Calculated properties

Ce-doped polar orthorhombic HfO₂ (Pca2₁) with Ce on 6.25% of cation sites, (001)-oriented film at +1% epitaxial strain, biaxial, one Hf₃₀Ce₂O₆₄ special quasirandom structure, uniform switching through the Pbcm phase, oxygen ions passing through the cation planes | r2SCAN (remark: the same calculation in r2SCAN+rVV10 missed its lab check; real films switch at far lower fields) | forward-switching intrinsic E_c, from the steepest gradient of the energy–polarization path: 17.6 MV/cm | intrinsic coercive field from the maximum slope of the switching path, backward: 17.6 MV/cm
AlN(0001):H, reaction InCH3(g) + H* → InH(CH3)* (insertion in a surface bond) at a surface Al atom, θ(H) = 3/4, in-plane cell area 1.00 nm² | r2SCAN+rVV10 (remark: not checked against measurements; a lower path may exist) | ΔE‡ (from the adsorbed state): 1.70 eV | apparent activation energy (TS relative to the separated reactants): -1.04 eV
Si0.5Ge0.5(100)-(2×1), with one H on each dimer atom, after adsorbing 13.1 O per nm², 1.23 nm² cell | r2SCAN+rVV10 (remark: a rebuilt layer, which a real surface needn't reach; from a provisional projection; one random arrangement of the alloy) | average ICOHP of the intact Si–Ge back bonds before surface modification (lifted surface Si bonded to 2 added O): -5.32 eV | average ICOHP of the intact Si–Ge back bonds after modification for a lifted surface Si atom bonded to 2 added O: -5.80 eV
non-crystalline In–Ga–Zn oxide with [In]:[Ga]:[Zn] = 1:3:2, O atom (neighbours Ga at 1.83 Å (which has 4 O), Ga at 1.89 Å (4 O), Zn at 2.18 Å (5 O), In at 2.50 Å (6 O); 3.86 Å from the defect) at an O vacancy (charge +2; the missing O was bonded to 3 Ga; nearest metals Ga at 1.9 Å, Ga at 2.1 Å, Ga at 2.4 Å, Ga at 3.3 Å and Ga at 3.3 Å), 1 eV smearing, energy calibration from the experimental ZnO peak position | r2SCAN with a full core hole (remark: not checked against measurements; a learned potential made the glass; includes a lasting rearrangement of the glass) | O K-edge absorption cross section at the 1st of 3 peaks: 1.18 Mb | cross section at the 2nd of 3 maxima in the O K-edge NEXAFS: 0.92 Mb | peak absorption cross section σ_peak at the oxygen K edge (3rd peak out of 3): 0.70 Mb